Calculated properties

DFT-r2SCAN predicts that trigonal BaSrZn₂O₂Te₂ (P3m1) (T/K = 300) has a cubic forces at classical thermal displacements percent of harmonic of 23, a four phonon percent of heat carrying phonons scattering of 9 and a tunnelling percent of conductivity of 2. DFT-r2SCAN predicts that rhombohedral CaMgSe₂ (R3̄m) (T/K = 600) has a cubic forces at classical thermal displacements percent of harmonic of 28, a four phonon percent of heat carrying phonons scattering of 20 and a tunnelling percent of conductivity of 9. r2SCAN+rVV10 predicts that tetragonal BaGeAs₂ (I4̄2d) (T/K = 300) has a cubic forces at classical thermal displacements percent of harmonic of 20, a four phonon percent of heat carrying phonons scattering of 13 and a tunnelling percent of conductivity of 16. DFT-r2SCAN gives monoclinic Gd₃Y₁₃O₂₄ (C2) (T/K = 300) a cubic forces at classical thermal displacements percent of harmonic of 15, a four phonon percent of heat carrying phonons scattering of 2 and a tunnelling percent of conductivity of 6. r2SCAN+rVV10 gives CsCl-type caesium bromide (T/K = 300) a cubic forces at classical thermal displacements percent of harmonic of 28, a four phonon percent of heat carrying phonons scattering of 30 and a tunnelling percent of conductivity of 3. r2SCAN+rVV10 gives 2H-MoSe2 (P63/mmc) (at 600 K) a cubic forces at classical thermal displacements percent of harmonic of 17, a four phonon percent of heat carrying phonons scattering of 4 and a tunnelling percent of conductivity of 0.00. DFT-r2SCAN predicts that CsBe2(BO3)F2 (R32) (at 300 K) has a cubic forces at classical thermal displacements percent of harmonic of 14, a four phonon percent of heat carrying phonons scattering of 20 and a tunnelling percent of conductivity of 7. r2SCAN+U predicts that Ba2FeO3F (P4/nmm) (at 300 K) has a cubic forces at classical thermal displacements percent of harmonic of 18, a four phonon percent of heat carrying phonons scattering of 7 and a tunnelling percent of conductivity of 7.